DFT results

* Pca2_1 Hf0.5Zr0.5O2 (011) slab in vacuum (8 cation layers), polar c axis, alternating Hf and Zr planes, 1×2 supercell, 1 OH⁻ adsorbed on the positive surface and 1 H⁺ on the negative surface per 75 Å² cell: r²SCAN+rVV10 (remark: not checked against measurements; sensitive to the arrangement of H) E_vac at the face with positive polarisation charge referenced to E_vac at the face with negative polarisation charge -0.11 eV